In-Ga-Zn oxide (amorphous, 1:4:1 metal atomic ratio), O atom (bonded to 3 Ga; 3.00 Å from the defect) at interstitial H (charge +1; as a hydroxyl; nearest metals Ga at 2.5 Å, Ga at 2.5 Å, Ga at 2.8 Å, Ga at 2.8 Å and In at 3.0 Å) | DFT (r2SCAN) (remark: such values missed their lab check; a learned potential made the glass) | ¹⁷O quadrupolar coupling constant C_Q: -4.83 MHz | electric field gradient asymmetry parameter: 0.77
amorphous InGaZnO4, O atom (bonded to 2 In and 2 Zn; 2.69 Å from the defect) at an O vacancy with one H 2.3 Å away (charge -1; as H on metal; the missing O was bonded to 1 In and 2 Ga; the metals nearest to the vacant site are Ga at 1.5 Å, Zn at 1.6 Å, Zn at 2.3 Å, Ga at 2.5 Å and Ga at 3.0 Å) | DFT (r2SCAN) (remark: such values missed their lab check; a learned potential made the glass; metals trap two of the electrons, and in HSE06 such forms are almost never as stable as charge +1) | ¹⁷O quadrupolar coupling constant C_Q: 2.49 MHz | electric field gradient asymmetry parameter: 0.76
amorphous Ga-Zn-O with Ga:Zn = 5:1, O atom (bonded to 2 Ga and 1 Zn; 3.98 Å from the defect) at interstitial H (charge -1; as H on metal; nearest metals Zn at 1.7 Å, Ga at 1.7 Å, Zn at 2.5 Å, Ga at 2.9 Å and Ga at 3.1 Å) | HSE06 on r2SCAN geometries (remark: such values missed their lab check; a learned potential made the glass; usually not the lowest form at this charge) | ¹⁷O quadrupolar coupling constant C_Q: 6.27 MHz
amorphous In-Ga-O with In:Ga = 1:2, O atom (bonded to 2 In and 1 Ga at 1.80 to 2.22 Å), non-defective cell, melt-quench realization 3 | HSE06 on r2SCAN geometries (remark: such values missed their lab check; a learned potential made the glass; the sign means little, as η is near 1) | ¹⁷O quadrupolar coupling constant C_Q: 4.18 MHz
amorphous In-Ga-O with In:Ga = 1:5, O atom (bonded to 1 In and 2 Ga at 1.80 to 2.18 Å) (the highest in coupling of 3 such), non-defective cell, melt-quench realization 4 | HSE06 on r2SCAN geometries (remark: such values missed their lab check; a learned potential made the glass) | ¹⁷O quadrupolar coupling constant C_Q: 5.56 MHz
amorphous Ga-Zn-O with Ga:Zn = 1:1, O atom (neighbours Ga at 1.80 Å (which has 4 O), Zn at 1.95 Å (4 O), Zn at 1.98 Å (4 O); 3.4 Å from the defect) at an O vacancy (charge 0; the missing O was bonded to 2 Ga and 1 Zn; nearest metals Ga at 1.5 Å, Ga at 1.7 Å, Zn at 2.5 Å, Ga at 3.5 Å and Ga at 3.8 Å) | DFT (r2SCAN) (remark: such values missed their lab check; a learned potential made the glass) | ¹⁷O quadrupolar coupling constant C_Q: -5.35 MHz | electric field gradient asymmetry parameter: 0.58
amorphous In-Zn-O with In:Zn = 1:2, O atom (bonded to 4 Zn; to 1 In and 3 Zn without the defect; 3.13 Å from the defect) at an O vacancy (charge +2; the missing O was bonded to 2 In and 2 Zn; nearest metals In at 2.4 Å, Zn at 2.5 Å, Zn at 2.7 Å, In at 2.8 Å and Zn at 2.9 Å) | HSE06 on r2SCAN geometries (remark: such values missed their lab check; a learned potential made the glass; includes a lasting rearrangement of the glass) | ¹⁷O quadrupolar coupling constant C_Q: 5.31 MHz